{"compound": "Si-I", "system": "Os_i, net spin 1 μB at charge +1 and 2 μB at charge 0", "method": "HISS", "remark": "such values missed their lab check", "photon energy of vertical emission on electron capture at charge +1, if radiative [eV]": 0.89, "E_abs for electron photoemission to the conduction band from q = 0 (vertical) [eV]": 0.94, "classical (Franck-Condon) emission energy for radiative hole capture at charge 0 [eV]": 0.48, "vertical excitation energy from the VBM to the defect level, initial charge state +1 [eV]": 0.53}